DFT results

- alpha-quartz silicon dioxide (P3₂21), carbon at the oxygen position paired with arsenic at the silicon position, charge 0, spin 1/2, about C1 symmetry: PBEsol on HSE06 geometries total spin population on the As atoms 0.03 electrons, total spin population on the C atoms 0.67 electrons, total spin population on the O atoms 0.25 electrons, total spin population on the Si atoms 0.05 electrons
- diamond cubic silicon, interstitial arsenic, charge 0, spin 1/2, about Cs symmetry: DD-PBE0 on HSE06 geometries total spin population on the As atoms 0.38 electrons, total spin population on the Si atoms 0.62 electrons
- zincblende gallium(III) arsenide (F-43m), gallium vacancy, charge 0, spin 3/2, about C3v symmetry: HSE total spin population on the As atoms 2.61 electrons, total spin population on the Ga atoms 0.39 electrons
- monoclinic hafnia, arsenic at the oxygen position, charge +2, spin 1/2, on the O site with 3 Hf at a mean 2.08 Å, about C1 symmetry: DD-PBE0 on HSE06 geometries (remark: this charge is never the stable one) total spin population on the As atoms 0.51 electrons, total spin population on the Hf atoms 0.16 electrons, total spin population on the O atoms 0.33 electrons